tetragonal Rh5VZn2 (I4/mmm, #139); r2SCAN; volume 13.4 Å³ per atom
orthorhombic BiSn3Ta12 (Pmmm, #47); r2SCAN; electrons per atom (filled shells, Bi 6s) 1.5; band centre from the Fermi level (filled shells, Bi 6s) -12.49 eV; electrons per atom (filled shells, Bi 6p) 3.4; band centre from the Fermi level (filled shells, Bi 6p) -4.50 eV